DFT results

| crystal | symmetry | case | method | remark | result | lab value |
|---|---|---|---|---|---|---|
| (11-20)-oriented ordered Rb0.5Na0.5PbAs surface | P3m1 | d_slab = 10.7 Å | HISS | - | computed minimum direct energy gap 0.832 eV | - |
| In4GaP2As3 | C2 | (100) surface, 18.7 Å film | HISS | - | computed minimum direct energy gap 1.720 eV | - |
| (110)-oriented gallium tantalate surface | Pnc2 | d_slab = 8.5 Å | LAK | - | computed minimum direct energy gap 4.152 eV | - |
| (010)-oriented Cu2ZnSiO4 surface | C2/m | d_slab = 5.6 Å | HSE06 hybrid DFT | - | computed minimum direct energy gap 2.826 eV | - |
| (010)-oriented ordered LaP0.8As0.2 surface | Immm | d_slab = 12.0 Å | r2SCAN meta-GGA | doubtful: the gap is so narrow that the bands may be crossed or inverted | computed minimum direct energy gap 0.116 eV | - |
| (11-20)-oriented Ca2MgS3 surface | P-3m1 | d_slab = 9.7 Å | HISS | - | computed minimum direct energy gap 3.446 eV | - |
| (110)-oriented aluminum selenide surface | Imm2 | d_slab = 14.5 Å | BLYP | - | computed minimum direct energy gap 2.425 eV | bulk Al2Se3 (wurtzite, P63mc): band gap = 3.1 eV (298 K) |
| (11-20)-oriented KCaSbI6 surface | P312 | d_slab = 7.8 Å | HSE06 hybrid DFT | - | computed minimum direct energy gap 3.207 eV | - |
| zinc-blende BePo | F-43m | (110) surface, 6.2 Å film | HSE06 hybrid DFT | - | computed minimum direct energy gap 2.469 eV | - |
| KLi2AcBi2 | P-3m1 | - | HSE06 hybrid DFT | - | computed minimum direct energy gap 1.316 eV; directionally averaged hole effective mass (harmonic mean) 0.208 mₑ | - |
| (11-20)-oriented Mg2Pb3S3Se2 surface | R-3m | d_slab = 8.0 Å | r2SCAN meta-GGA | - | computed minimum direct energy gap 2.149 eV | - |
| Fr2NaInF6 | Fm-3m | - | HISS | - | computed minimum direct energy gap 8.262 eV; directionally averaged hole effective mass (harmonic mean) 1.610 mₑ | - |
| (11-20)-oriented CsYCdBr6 surface | P312 | d_slab = 3.6 Å | optB88-vdW | - | computed minimum direct energy gap 3.454 eV | - |
| CsKCd2Sb2 | P-3m1 | - | TASK | - | computed minimum direct energy gap 0.884 eV | - |
| MgHgBeS3 | P3m1 | - | PBEsol+D3 | - | computed minimum direct energy gap 1.246 eV | - |
| ordered In0.75Ga0.25Te0.125Se0.875 | Cm | - | HSE12 | - | computed minimum direct energy gap 1.504 eV | - |